We ran r2SCAN meta-GGA on a V_Cd⁰ center in MgCdZn4S6 [R3] (cell size N_atoms = 48) and found that its net spin magnetization integrated over the cell is 2 Bohr magnetons and its largest local magnetic moment (spin contribution) is 0.268 Bohr magnetons.
When ordered MgZr0.25Ti0.75O3 [P-1] is calculated with HSE06 hybrid DFT (remark: doubtful: the cell and its end members may not have kept one structure), the alloy formation enthalpy from the Pnma parent compounds MgTiO3 and MgZrO3 is 10.49 meV atom⁻¹.
We ran GGA-PBEsol on Ta2Ru [P4/mmm] and found that its atomic volume is 16.2 Å³ per atom.
When a V_Hf⁰ center in HfSiS [P4/nmm] (relative to the pure elements, supercell of 24 atoms) is calculated with GGA-PBEsol (remark: doubtful), the formation enthalpy is 4.21 eV.
When the (110) surface of cubic BaF2 [Fm-3m] (4.3 Å film) is calculated with LDA (VWN), the calculated E_g^dir is 6.062 eV. Experiment gives bulk BaF2 (fluorite, Fm-3m) a smallest direct gap of 11.0 eV (single crystal, Γ15-Γ1 interband transition, above exciton peak, reflection spectra).
When the (010) surface of brookite TiO2 [Pbca] (9.2 Å film) is calculated with GGA-PBEsol, the CBM depth below vacuum is 5.31 eV. Measurements on TiO2 (rutile, P42/mnm) find an electron affinity of 4 eV.
We ran DFT-LDA on the (001) surface of Zr2Zn3 [Cmcm] (6.3 Å film) (remark: doubtful: it includes the strain energy of another functional's geometry) and found that its γ_surf is 2.21 J/m2.
When a neutral H interstitial in BaAu2O2 [I41/amd] (30-atom cell, from the pure elements) is calculated with GGA-PBEsol (remark: doubtful), the formation enthalpy is 0.55 eV.